Q: What does r²SCAN give for Ga3AlN2P2 [Cmm2] (+3.6% biaxial strain in the (001) plane, other dimensions held) (remark: doubtful: the gap is so narrow that the bands may be crossed or inverted)?
A: The calculated smallest direct gap is 0.101 eV.

Q: What does revTPSS give for Ti4Nb3Al9 [P4/mmm] (-3% (001) biaxial strain)?
A: The volume is 15.5 Å³/atom.

Q: What does optB88-vdW give for Fe2Co2N [P4/mmm] (at p = 2.5 GPa)?
A: The density of states within about 0.2 eV of the Fermi level is 0.994 states/eV per atom, the spin polarisation near the Fermi level is -27.88 % and the largest spin moment on one atom is 2.253 μB.

Q: What does PET-MAD-S 1.6+D3(BJ) (machine-learned potential) give for Zr3N4 [Fd-3m]?
A: The bulk modulus is 221 GPa.
Measurements on Zr3N4 (cubic, I-43d) find a bulk modulus of 224 GPa.

Task: estimate the r²SCAN result for GaAl4P4As [R3m] (at p = 6 GPa).
Answer: mean electron mass 0.32 m_e

Task: estimate the GGA-PBE result for hafnium titanate [P2/c] (under uniaxial strain of -1% in the [001] direction) (remark: doubtful: the differences between the cells may be largely numerical noise or rounding).
Answer: mean electron mass 3.76 m_e

Q: What does MACE-MPA-0 (machine-learned potential) give for Nb8AsP7 [C2] (+1.5% shear strain between [100] and [010])?
A: The energy relative to the unstrained cell is 1.061 meV/atom and the shear stress is 1.439 GPa.

Task: estimate the DFT-LDA result for Hg4MgSeTe4 [I-4] (under uniaxial strain of +0.75% in the [110] direction).
Answer: energy relative to the unstrained cell 0.164 meV/atom and uniaxial stress, positive in tension 0.221 GPa

Q: What does DFT-LDA give for Cd2SSe [P-4m2] (P-4m2 atomic arrangement with 67% mixed pairs)?
A: The calculated band gap is 0.57 eV.

Task: estimate the GGA-PBEsol result for Ga2AlAs3 [P6_3mc].
Answer: hole mass (harmonic mean over directions) 0.132 m_e

Task: estimate the GGA-PBE result for PdIrGe [P4/nmm].
Answer: energy of formation -0.24 eV/atom

Task: estimate the GGA-PBEsol result for a sheet of In5GaSe6 (+3% in-plane biaxial strain).
Answer: energy relative to the unstrained cell 11.88 meV/atom and mean in-plane stress, positive in tension 1.958 N/m

Task: estimate the DFT-LDA result for YSc2In2N5 [P-1] (remark: doubtful: it includes the strain energy of another functional's geometry).
Answer: energy relative to the C2/m order 10.99 meV/atom

Q: What does GGA-PBEsol give for HfNbN2 [P-3m1]?
A: The volume is 10.9 Å³/atom.

Task: estimate the PET-OMat-S (machine-learned potential) result for TaWCN [P4/mmm].
Answer: shear modulus (Hill average) 120.0 GPa, Young's modulus (Hill average) 320.6 GPa, elastic constant C11 450.5 GPa, elastic constant C12 325.7 GPa, elastic constant C13 180.2 GPa and elastic constant C33 662.6 GPa

Q: What does EAM (force field) give for B2 cobalt aluminide (-1% (001) biaxial strain) (remark: without LO-TO splitting)?
A: The top optical phonon is 290 cm-1.